According to harmonic transition-state theory on r2SCAN+rVV10//rev-vdW-DF2, *HCHO → *HCO + *H on the Al/Ru-terminated RuAl(110) facet (remark: the same calculation in rev-vdW-DF2 missed its lab check on barriers; the slab's lower magnetic state isn't used) has a log10 of the backward rate constant in s⁻¹ (300 °C, per site at unit coverages) of 6.5 and a log10 of the reaction probability per collision from the gas (300 °C) of 0.0.
At the hybrid DFT (HSE06) level, interstitial H near the interface of SiO2 on the polar faces of Al0.25Ga0.75N (4.8 Å into the Al0.25Ga0.75N from interface 2, the N face, (000-1), of Al0.25Ga0.75N against SiO2, bonded to 1 N at charge +1, bonded to 3 Al at charge -1) (remark: one site in one model; this method missed its lab check) shows a transition level above valence band of Al0.25Ga0.75N (+1/-1) of 2.74 eV, a transition level below conduction band of Al0.25Ga0.75N (+1/-1) of 0.98 eV, a transition level above valence band of amorphous SiO2 (+1/-1) of 3.68 eV and a transition level below conduction band of amorphous SiO2 (+1/-1) of 3.79 eV.
At the PBEsol ΔSCF on r2SCAN+rVV10 geometries level, an N atom (bonded to H and 2 C, and to Mo of the surface) of intact adsorbed HNEt2 on bare Mo(110) (coverage 0.89 per nm²) (remark: its lab check passed, but had no case like this) shows a core-level N 1s binding energy (from the Fermi level, calibrated to one measured line) of 399.87 eV.
According to DFT (r2SCAN), N on O's site in α-quartz GeO2 (space group P3121) (net spin 1 μB at charge 0 and 0 μB at charge -1) (remark: this method missed its lab check) has a transition level above valence band (0/-1) of 2.62 eV and a transition level below conduction band (0/-1) of 1.59 eV.
According to HSE06 on r2SCAN+rVV10 geometries, an unsupported 8-cation-layer (101) slab cleaved from ferroelectric o-ZrO2 (Pca21) (polar axis c, 1 × (3 O replaced with 2 N) at each surface per 37 Å² cell, surfaces named by the polarization of the cut) (remark: not checked against measurements; the film left that phase as it relaxed, and what it became depends on the search) has a vacuum level at the polarization's positive face minus that at its negative face of 0.01 eV.
According to B3LYP-D4/C-PCM, the second transition state in the aqueous cleavage of the Ge-Ge bond of GeH2(GeH3)-GeH3 (a cluster model of germanium) by F⁻ (1 further explicit water, etchant at 1 mol/L, direct path with no adduct; at this point: Ge-O forms and H transfer) has a Ge-Ge distance (bond to the leaving group) of 4.227 Å, a magnitude of the imaginary frequency of 1393 cm-1, a Ge-O distance (forming bond) of 2.122 Å and an angle between the forming bond and the bond to the leaving group of 45 degrees.
According to DD-r2SCAN, the (Ta_Hf–N_O) defect complex in ferroelectric orthorhombic HfO2 (most stable configuration of each charge state) (remark: not checked against measurements) has a transition level above valence band (0/-1) of 5.47 eV, a pressure coefficient of the transition level's height above the valence band (0/-1) of 21 meV/GPa and a pressure coefficient of the transition level's depth below the conduction band (0/-1) of -10 meV/GPa.
According to rev-vdW-DF2 on r2SCAN+rVV10 geometries, a free-standing h-BN monolayer with one B vacancy and one Si atom on its surface (as landed) has a net spin moment of 1 μB.
According to HSE06-D3(BJ)//r2SCAN+rVV10, the etch step (*Ge)2GeBr2 → the surface without it + GeBr2(g) (GeBr2 leaving; once the site has reacted with 1 Br2) on Ge(100)-(2×1), with one Br on each dimer atom (1.28 nm² cell) (remark: includes the strain of a crowded layer; its k-points omit Γ, so the gap may be too wide; one ligand starts as a bridge to another atom) has a computed gap of the thin slab with its surface states (before the step) of 1.41 eV, a highest occupied level of the slab (before the step, relative to vacuum) of -6.20 eV and a lowest unoccupied level of the slab (before the step, relative to vacuum) of -4.79 eV.
At the hybrid DFT (HSE06) level, interstitial O near SiO2 on the (0001) and (000-1) faces of 4H-SiC (0.7 Å into the amorphous SiO2 from interface 1, the Si face, (0001), of 4H-SiC against SiO2, bonded to 1 C + 1 Si at charge +2, bonded to 1 Si at charge -2) (remark: one site in one model; this method missed its lab check) shows an effective correlation energy U (charge +1) of -0.22 eV, an effective correlation energy U (charge 0) of 3.48 eV and an effective correlation energy U (charge -1) of -0.65 eV.
According to LAK on r2SCAN geometries, InSb (F-43m) with Mg replacing 6.25% of the In atoms (9.0×10²⁰ cm⁻³) (neutral dopant repeated periodically, cell clamped at the dopant-free r2SCAN+rVV10 lattice, SO coupling ignored) (remark: the same calculation in HSE06 missed its lab check) has a rise of the absorption edge (undoped host with as many holes in rigid bands) of 0.600 eV, an optical effective mass (undoped host with as many holes in rigid bands) of 0.405 m_e and a unscreened plasma energy (undoped host with as many holes in rigid bands) of 1.75 eV.
According to DFT (r2SCAN), Ga lattice diffusion in face-centred cubic Rh (remark: this method missed its lab check) has an energy of the substitutional Ga above the most stable state of Ga there of 0.00 eV and an energy of the pair of substitutional Ga and a vacancy on Rh sites above the most stable state of Ga there of 1.72 eV.